Simulation summary

Compound  Space group  System  Functional  Remark  Result
wurtzite GaN  P6<sub>3</sub>mc  Fe-F pair (Fe<sub>Ga</sub>–F<sub>i</sub>), energetically preferred configuration in each charge state  DD-r²SCAN  not checked against measurements  P<sub>min</sub> (q = -1, E<sub>F</sub> at VBM), lowest principal value of the elastic dipole tensor P<sub>ij</sub> (P > 0 for expansion) 11.1 eV; intermediate principal value of the elastic dipole tensor (positive = expansive) for charge state -1, Fermi level at the VBM 11.4 eV; maximum principal elastic dipole, charge -1, E<sub>F</sub> − E<sub>VBM</sub> = 0 (positive for expansion) 13.9 eV
4H-SiC  P6<sub>3</sub>mc  Mg-F pair (Mg<sub>Si</sub>–F<sub>i</sub>), energetically preferred configuration in each charge state  DD-r²SCAN  not checked against measurements  lowest eigenvalue of the elastic dipole tensor in charge state 0 (positive for lattice expansion) 17.2 eV; intermediate eigenvalue of the elastic dipole tensor in charge state 0 (positive for lattice expansion) 21.1 eV; largest principal value of the elastic dipole tensor in charge state 0 (positive for lattice expansion) 28.6 eV
w-AlN  -  Ga-Hf pair (Ga<sub>Al</sub>–Hf<sub>Al</sub>), energetically preferred configuration in each charge state  HSE  not checked against measurements  P<sub>min</sub> (q = -1, E<sub>F</sub> at VBM), lowest principal value of the elastic dipole tensor P<sub>ij</sub> (P > 0 for expansion) 11.9 eV; intermediate principal value of the elastic dipole tensor (positive = expansive) for charge state -1, Fermi level at the VBM 26.3 eV; maximum principal elastic dipole, charge -1, E<sub>F</sub> − E<sub>VBM</sub> = 0 (positive for expansion) 28.0 eV
β-Ga<sub>2</sub>O<sub>3</sub>  C2/m  C-S pair (C<sub>O</sub>–S<sub>O</sub>), energetically preferred configuration in each charge state  r²SCAN  not checked against measurements  lowest eigenvalue of the elastic dipole tensor in charge state 0 (positive for lattice expansion) 7.9 eV; intermediate eigenvalue of the elastic dipole tensor in charge state 0 (positive for lattice expansion) 19.6 eV; largest principal value of the elastic dipole tensor in charge state 0 (positive for lattice expansion) 23.7 eV
monoclinic HfO2  P21/c  Nb on Hf's site next to Y on Hf's site, in its lowest form at each charge  DD-r²SCAN  the supercell may bias an open shell's anisotropy; not checked against measurements  P<sub>min</sub> (q = +1, E<sub>F</sub> at VBM), lowest principal value of the elastic dipole tensor P<sub>ij</sub> (P > 0 for expansion) 2.4 eV; intermediate principal value of the elastic dipole tensor (positive = expansive) for charge state +1, Fermi level at the VBM 4.9 eV; maximum principal elastic dipole, charge +1, E<sub>F</sub> − E<sub>VBM</sub> = 0 (positive for expansion) 6.9 eV
theta-Al<sub>2</sub>O<sub>3</sub>  -  Sc-vacancy pair (Sc<sub>Al</sub>–V<sub>Al</sub>), at the global minimum of its migration energy profile  r²SCAN  a rival form or path lies close; not checked against measurements  P<sub>min</sub> (q = -3, E<sub>F</sub> at VBM), lowest principal value of the elastic dipole tensor P<sub>ij</sub> (P > 0 for expansion) -9.1 eV; intermediate principal value of the elastic dipole tensor (positive = expansive) for charge state -3, Fermi level at the VBM 11.0 eV; maximum principal elastic dipole, charge -3, E<sub>F</sub> − E<sub>VBM</sub> = 0 (positive for expansion) 18.8 eV
α-quartz SiO2  P3221  B on Si's site next to N on O's site, in its lowest form at each charge  DD-r²SCAN  the supercell may bias an open shell's anisotropy; not checked against measurements  P<sub>min</sub> (q = -1, E<sub>F</sub> at VBM), lowest principal value of the elastic dipole tensor P<sub>ij</sub> (P > 0 for expansion) -4.6 eV; intermediate principal value of the elastic dipole tensor (positive = expansive) for charge state -1, Fermi level at the VBM -3.0 eV; maximum principal elastic dipole, charge -1, E<sub>F</sub> − E<sub>VBM</sub> = 0 (positive for expansion) -0.2 eV
wurtzite ZnO  P63mc  vanadium (V, which isn't a vacancy) on Zn's site, in its lowest form at each charge  DD-r²SCAN  not checked against measurements  P<sub>min</sub> (q = +3, E<sub>F</sub> at VBM), lowest principal value of the elastic dipole tensor P<sub>ij</sub> (P > 0 for expansion) 11.3 eV; intermediate principal value of the elastic dipole tensor (positive = expansive) for charge state +3, Fermi level at the VBM 15.3 eV; maximum principal elastic dipole, charge +3, E<sub>F</sub> − E<sub>VBM</sub> = 0 (positive for expansion) 15.3 eV
hexagonal GeO<sub>2</sub>  -  Ca in an interstitial position (Ca<sub>i</sub>), at the global minimum of its migration energy profile  r²SCAN  not checked against measurements  P<sub>min</sub> (q = +2, E<sub>F</sub> at VBM), lowest principal value of the elastic dipole tensor P<sub>ij</sub> (P > 0 for expansion) -0.7 eV; intermediate principal value of the elastic dipole tensor (positive = expansive) for charge state +2, Fermi level at the VBM 4.3 eV; maximum principal elastic dipole, charge +2, E<sub>F</sub> − E<sub>VBM</sub> = 0 (positive for expansion) 10.0 eV
diamond cubic Si  Fd-3m  Pd on Si's site next to interstitial H, in its lowest form at each charge  DD-r²SCAN  -  P<sub>min</sub> (q = +1, E<sub>F</sub> at VBM), lowest principal value of the elastic dipole tensor P<sub>ij</sub> (P > 0 for expansion) -5.0 eV; intermediate principal value of the elastic dipole tensor (positive = expansive) for charge state +1, Fermi level at the VBM -4.8 eV; maximum principal elastic dipole, charge +1, E<sub>F</sub> − E<sub>VBM</sub> = 0 (positive for expansion) 11.9 eV
HfZrO<sub>4</sub>  Pc  Ta-Y pair (Ta<sub>Hf</sub>–Y<sub>Hf</sub>), atomically ordered alloy, global-minimum geometry for each charge state q  HSE  the supercell may bias an open shell's anisotropy; not checked against measurements  P<sub>min</sub> (q = -1, E<sub>F</sub> at VBM), lowest principal value of the elastic dipole tensor P<sub>ij</sub> (P > 0 for expansion) 3.8 eV; intermediate principal value of the elastic dipole tensor (positive = expansive) for charge state -1, Fermi level at the VBM 6.9 eV; maximum principal elastic dipole, charge -1, E<sub>F</sub> − E<sub>VBM</sub> = 0 (positive for expansion) 10.4 eV